Simulation summary

Compound & Space group & Theory & Result \\
\hline
InCu$_2$BTe$_3$Se & P1, triclinic & PET-MAD-S 1.6 (machine-learned potential) & volume 24.4 Å³ per atom \\
monoclinic Na$_{2}$YScSe$_{2}$S$_{2}$ & P2/m, No. 10 & r2SCAN meta-GGA & mean distance from Se to its 6 nearest neighbours 2.843 Å; mean distance from S to its 6 nearest neighbours 2.848 Å \\
monoclinic BaHfSb$_{2}$O$_{8}$ & C2/m, No. 12 & r2SCAN meta-GGA & lowest optical phonon at the zone centre (negative if imaginary) -28.65 cm⁻¹; mean electronic relative permittivity 3.324; long-wavelength refractive index (mean over directions) 1.823 \\
trigonal In$_{2}$GaAl$_{3}$Se$_{3}$S$_{3}$ & P31m, No. 157 & HSE06+D3 & calculated band gap 2.24 eV \\